Calculated properties

amorphous SiO₂ surface at a coverage of 4.1 OH per nm², O atom (in C2H8NOSi; bonded to H and Si; accepting an H bond from O, donating an H bond to O) of the adsorbed product of the step O-SiH(NMe2)2* + H2O → O-SiH(NMe2)(OH)* + HNMe2 (earlier: SiH(NMe2)3 binds at O-H and loses NMe2 as HNMe2), surface coverage 0.69 nm⁻² by r²SCAN+rVV10 (remark: one small patch, and a learned potential made the glass; the surface is metastable, as it has a lower form; the product may have lower forms) => internuclear distance of the oxygen-hydrogen bond 0.98 Å, internuclear distance of the oxygen-silicon bond 1.65 Å, d(H···A) of the H-bond accepted from O 1.78 Å, H···O distance of the donated hydrogen bond 1.82 Å, vertical distance above the highest heavy atom of the adsorbate-free surface 0.7 Å
2×1 reconstruction of Si(100) with one NH₂ and one H coadsorbed on each dimer and NH₂ at the same end of every dimer in a row, inhibitor layer of butanethiol (bound by BuSH + NH2* → C4H9S* + NH3), slab cell with a surface area of 1.18 nm² by ωB97M-V//r²SCAN+rVV10 (remark: r2SCAN+rVV10 missed its lab check on layers' densities and losses; this layer may not form) => coverage at saturation, defined by site exhaustion or by further molecules gaining over 0.5 eV less than the first 3.4 molecules per nm²
Ge₂Ir₃La [P6/mmm], DFT-r2SCAN optimised crystal structure by LAK + Boltzmann transport with a constant mean free path (remark: not checked against measurements) => three-axis-averaged transverse orbital Δρ/ρ(0) at Bℓ = 100 T nm (ℓ the mean free path) 2.1 %, three-axis-averaged transverse orbital Δρ/ρ(0) at Bℓ = 1000 T nm (ℓ the mean free path) 33 %, longitudinal orbital MR ratio [ρ(B) − ρ(0)]/ρ(0) at Bℓ = 100 T nm, three-axis mean 0.61 %, longitudinal orbital MR ratio [ρ(B) − ρ(0)]/ρ(0) at Bℓ = 1000 T nm, three-axis mean 10 %
(0001) surface of β-Si₃N₄ terminated by NH₂ (6.0 nm⁻²) and NH (6.0 nm⁻²), etch step (*N)2HfF2 + HCl(g) → (*N)HfClF2 + *NH (HCl breaking the Hf-N back bond; once the site has reacted with 1 HF; Hf in place of the reacting Si atom; the site also has a dative bond to *NH; the site also has a dative bond to *NH2), 1.50 nm² slab model by r²SCAN+rVV10 (remark: not checked against measurements; other bonds change too) => ΔE_rxn (separated reactants → product, best site found) -1.27 eV
HF/m-HfO₂(1̄11) at a coverage of 6.9 HF per nm², starting from the clean surface, reaction HF(g) → HF(surface, split or whole), A = 1.31 nm² per surface cell by HSE06//r²SCAN+rVV10 (remark: not checked against measurements; a rebuilt layer, which a real surface needn't reach) => mean differential reaction energy over the range from zero to this coverage -1.62 eV, mean differential reaction energy over the coverage step from 5.3 per nm² to this coverage -1.42 eV
amorphous Al2O3 with 7.2 OH per nm², reaction [C2H5S]* + Mo(CO)6 → [C2H5S]Mo(CO)5* + CO at a full inhibitor layer of ethanethiol (bound by EtSH + OH* → C2H5S* + H2O; 4.5 per nm²), less one molecule per cell,, 1.11 nm² cell, gas at 10 Pa by transition-state theory on optB88-vdW//r²SCAN+rVV10 (remark: not checked against measurements; one patch of a glass that a learned potential made; the slab has a lower form; with estimated vibrations) => Ea(from adsorbed state, 250 °C) in the Arrhenius rate law 1.28 eV, log10 k_fwd (k_fwd in s⁻¹, adsorbed reactant) at 250 °C 0.3, log10(k_rev/s⁻¹) at 250 °C 6.3, log10 of the reaction probability at 250 °C -9.2
free-standing rock-salt (Fm-3m) MgO(210) slab with 26 cation layers, clean surface by r²SCAN+rVV10 (remark: not checked against measurements) => average bond length d_avg in cation layer 7 from the surface (mean of both sides of the slab) 2.096 Å, average bond length d_avg in cation layer 8 from the surface (mean of both sides of the slab) 2.094 Å, average bond length d_avg in cation layer 9 from the surface (mean of both sides of the slab) 2.093 Å, average bond length d_avg in cation layer 10 from the surface (mean of both sides of the slab) 2.094 Å, average bond length d_avg in cation layer 11 from the surface (mean of both sides of the slab) 2.094 Å, average bond length d_avg in cation layer 12 from the surface (mean of both sides of the slab) 2.093 Å
the gas-phase dissociative electron attachment e⁻ + Te(vinyl) → Te + C2H3⁻ by PBE0-D3(BJ)//ωB97X-D3(BJ) (remark: not checked against measurements) => 0 K thermochemical limit for the reaction 2.18 eV